Calculated properties

According to DD-r²SCAN, Al_{Si}–F_{i} in quartz (SiO2) [P3_221, No. 154] (M_tot = 1 μ_B at q = -1, M_tot = 0 μ_B at q = -2) (remark: it has rearranged away from the named sites; the pair isn't bound at some charges; one vibration describes it poorly; such barriers missed their lab check, and real ones can be far lower) has a Marcus barrier height for electron trapping at the defect with charge -1 of 1.38 eV and a hole capture barrier from Marcus theory (initial charge state -2) of 1.37 eV.